{"compound": "ZrAuAgLi2S4", "space_group": "I222", "method": "HSE06", "calculated direct band gap [eV]": 2.928}